Q: What does RPBE give for Cu diffusion along the Σ13 (510)[001] symmetric tilt grain boundary in fcc Al (remark: the same calculation in r2SCAN missed its lab check)?
A: The ΔE for moving the solute from its most stable bulk Al site to the segregation site (negative = downhill) is -0.48 eV.